- H2V2O5 in C2/m, (100) surface, 17.9 Å film: GGA-PBEsol WF 5.0 eV